Calculated properties

| crystal | symmetry | system | lab value | functional | remark | result |
|---|---|---|---|---|---|---|
| wurtzite SiGe | - | - | - | r²SCAN | - | lowest optical phonon at the zone centre (negative if imaginary) 79.24 cm⁻¹ |
| CuPt-ordered InGaP2 | R3m | at 1.5 GPa | - | GFN1-xTB (tight binding) | - | lowest optical phonon at the zone centre (negative if imaginary) 50.67 cm⁻¹ |
| titanium orthosilicate | F4̄3m | biaxially strained by +0.75% in the (001) plane | - | PBE | - | lowest optical phonon at the zone centre (negative if imaginary) 37.90 cm⁻¹; mean electronic relative permittivity 2.603; long-wavelength refractive index (mean over directions) 1.613; birefringence (extraordinary less ordinary index) -0.011 |
| Al₄P₂AsSb | P4̄2m | -3.6% [110] uniaxial strain | - | GFN1-xTB (tight binding) | - | lowest optical phonon at the zone centre (negative if imaginary) 40.28 cm⁻¹ |
| tetragonal SrC2 | I4/mmm | -3% uniaxial strain along [110] | - | PBE | - | lowest optical phonon at the zone centre (negative if imaginary) 170.2 cm⁻¹ |
| InBO3 | Pmmn | - | - | PBE | - | lowest optical phonon at the zone centre (negative if imaginary) 49.15 cm⁻¹ |
| rock-salt barium sulfide | Fm3̄m | +2% [001] uniaxial strain | unstrained BaS (rock-salt, Fm-3m): electronic permittivity 4.64 | PBE | - | lowest optical phonon at the zone centre (negative if imaginary) 110.9 cm⁻¹; mean electronic relative permittivity 4.776 |
| ZrPtGe | F4̄3m | at 4 GPa | - | PBEsol | - | lowest optical phonon at the zone centre (negative if imaginary) 185.7 cm⁻¹; mean electronic relative permittivity 16.88 |
| TiW | Cmmm | biaxially strained by -2% in the (001) plane | - | PBEsol | - | lowest optical phonon at the zone centre (negative if imaginary) 153.0 cm⁻¹ |
| PbI2 | - | sheet, +1% biaxial strain in its plane | - | PBE | - | lowest optical phonon at the zone centre (negative if imaginary) 50.93 cm⁻¹ |
| In₂NAs | P4̄m2 | - | - | revPBE+D3(BJ) | - | lowest optical phonon at the zone centre (negative if imaginary) 62.42 cm⁻¹ |
| ZrSSe | P3m1 | -1.2% [112̄0] uniaxial strain | - | GFN1-xTB (tight binding) | doubtful: it relaxed to a cell whose proportions differ from the given one's by over 8% | lowest optical phonon at the zone centre (negative if imaginary) 123.6 cm⁻¹ |